Calculations on substitutional Ta on the La site in rhombohedral perovskite lanthanum aluminum oxide (using elemental reference phases for the atomic chemical potentials) with r²SCAN with HSE06 band edges (remark: not checked against measurements) yield an E_form (EF at midgap) of 4.51 eV and a favored charge state for the Fermi level at the gap center of 2 e.
Calculations on Mn on Zn's site in MgZn7Se8 (space group F-43m) (an ordered alloy, on the 4b site with 4 Se neighbours at a mean 2.47 Å, with the pure elements as reservoirs) with r²SCAN with HSE06 band edges (remark: not checked against measurements) yield an E_form (EF at midgap) of -0.24 eV and a favored charge state for the Fermi level at the gap center of 0.00 e.
With r²SCAN+rVV10 with HSE06 band edges, we obtain for interstitial N in monoclinic Bi1 Sb1 Te3 (space group P2/m) (ordered compound, μi set to the pure elements) (remark: an unsure finite-size correction; a lower state may be missing; not checked against measurements) an E_form (EF at midgap) of 2.25 eV and a favored charge state for the Fermi level at the gap center of -1 e.
Calculations on substitutional Fe on the Ge site in rutile germanium oxide (space group P4_2/mnm) (using elemental reference phases for the atomic chemical potentials) with rev-vdW-DF2 with HSE06 band edges (remark: not checked against measurements) yield an E_form (EF at midgap) of 1.16 eV and a favored charge state for the Fermi level at the gap center of 0.00 e.
Calculations on W on Si's site in ZrSiO4 (space group I41/amd) (in the growth that favours it most, with chemical potentials relative to the elements of -0.04 eV for W and -3.04 eV for Si) with r²SCAN with HSE06 band edges (remark: not checked against measurements) yield an E_form (EF at midgap) of 1.71 eV.
With HSE06, we obtain for substitutional Er on the Zr site in ordered Hf0.5Zr0.5O2 (space group P2_1) (ordered compound, μi set to the pure elements) (remark: a hybrid suits this metal reservoir poorly; the guest's 4f shell is frozen; not checked against measurements) an E_form (EF at midgap) of 0.70 eV, a favored charge state for the Fermi level at the gap center of -1 e, an E_f(q = +1, EF = E_VBM) of 1.81 eV and an E_f(q = -1, EF = E_VBM) of 3.57 eV.
With HSE06, we obtain for Ag on Cd's site in Mg3CdTe4 (space group P-43m) (an ordered alloy, with the pure elements as reservoirs) (remark: not checked against measurements) an E_form (EF at midgap) of 1.06 eV, a favored charge state for the Fermi level at the gap center of -1 e, an E_f(q = 0, EF = E_VBM) of 1.91 eV and an E_f(q = -1, EF = E_VBM) of 2.44 eV.
Calculations on substitutional Ge on the S site in cubic ordered ZnSe0.25S0.75 (space group P-43m) (atomically ordered alloy, growth limit most favourable to defect formation, germanium and sulfur chemical potentials of 0 and -1.97 eV, respectively, measured from the elements) with r²SCAN with HSE06 band edges (remark: not checked against measurements) yield an E_form (EF at midgap) of 2.27 eV.
With r²SCAN+rVV10 with HSE06 band edges, we obtain for substitutional Cd on the Pb site in galena (lead sulphide) (using elemental reference phases for the atomic chemical potentials) (remark: not checked against measurements) an E_form (EF at midgap) of 0.08 eV and a favored charge state for the Fermi level at the gap center of 0.00 e.
With HSE06, we obtain for Pb on Ba's site in tetragonal BaTiO3 (space group P4mm) (with the pure elements as reservoirs) (remark: the perfect host is probably unstable at 0 K; not checked against measurements) an E_form (EF at midgap) of 4.32 eV, a favored charge state for the Fermi level at the gap center of 0.00 e and an E_f(q = 0, EF = E_VBM) of 4.32 eV.
Calculations on substitutional S on the Te site in zinc blende cadmium(II) telluride (using elemental reference phases for the atomic chemical potentials) with r²SCAN+rVV10 with HSE06 band edges (remark: not checked against measurements) yield an E_form (EF at midgap) of -0.31 eV and a favored charge state for the Fermi level at the gap center of 0.00 e.
With HSE06, we obtain for substitutional Y on the Ga site in cubic ordered Ga0.875Al0.125As (space group F-43m) (ordered alloy, 24g site, 4 As nearest neighbours at a mean 2.46 Å, elemental reservoirs) (remark: a hybrid suits this metal reservoir poorly; not checked against measurements) an E_form (EF at midgap) of -0.30 eV, a favored charge state for the Fermi level at the gap center of 0.00 e and an E_f(q = 0, EF = E_VBM) of -0.30 eV.
With HSE06, we obtain for Sr on Al's site in Al4Sb3As (space group P-43m) (an ordered alloy, with the pure elements as reservoirs) (remark: not checked against measurements) an E_form (EF at midgap) of 0.69 eV, a favored charge state for the Fermi level at the gap center of -1 e, an E_f(q = 0, EF = E_VBM) of 0.99 eV and an E_f(q = -1, EF = E_VBM) of 1.41 eV.
Calculations on Cl on O's site in cubic La2O3 (space group Ia-3) (with the pure elements as reservoirs) with r²SCAN with HSE06 band edges (remark: not converged with the cell's size; not checked against measurements) yield an E_form (EF at midgap) of 1.62 eV and a favored charge state for the Fermi level at the gap center of 1 e.
Calculations on interstitial Cr in rhombohedral bismuth triselenide (using elemental reference phases for the atomic chemical potentials) with r²SCAN+rVV10 with HSE06 band edges (remark: a lower state may be missing; not checked against measurements) yield an E_form (EF at midgap) of -0.41 eV and a favored charge state for the Fermi level at the gap center of 2 e.
Calculations on Zn on Al's site in InAl3P4 (space group P-43m) (an ordered alloy, with the pure elements as reservoirs) with r²SCAN with HSE06 band edges (remark: not checked against measurements) yield an E_form (EF at midgap) of 1.05 eV and a favored charge state for the Fermi level at the gap center of -1 e.